* Fe2IrAl (No. 123): GGA-PBEsol mean atomic volume 12.3 A^3/atom
* Co4MgGe (No. 187), P = 10 GPa: GGA-PBE electronic DOS in a window of about ±0.2 eV centered on the Fermi energy 1.520 states/eV per atom, spin polarization near the Fermi level -60.05 %, maximum spin magnetic moment on a single atom 1.204 μ_B